DFT results

PET-OMAD-S (machine-learned potential) predicts that the Mg2Sc (10-10) surface [P6_3/mmc] (film thickness 5.5 Å) has a surface energy of 0.8 J/m².